{"compound": "MgRu2Ge2", "space_group": "I4/mmm", "system": "Mn substituting for Mg, 1 in 5", "method": "DFT-r2SCAN", "ΔE_sub [eV]": 0.85}
{"compound": "MgPb₄S₄Se(110) surface", "space_group": "C2/m", "system": "11.6 Å film", "method": "r²SCAN+SOC", "remark": "doubtful: it includes the strain energy of another functional's geometry", "surface formation energy [J/m2]": 0.38}
{"compound": "LiNbO3-type zinc metatitanate", "system": "germanium incorporated on the titanium sublattice, 1 in 8", "method": "DFT-r2SCAN", "cell length a [Å]": 5.085, "lattice parameter c [Å]": 13.66, "average bond length at the dopant site (3 nearest neighbors) [Å]": 1.865, "relative change in volume per atom [%]": -0.988}
{"compound": "Y₁₀FeNiTe₈", "space_group": "P4/m", "method": "DFT (LDA)", "computed band-gap energy [eV]": 0.00}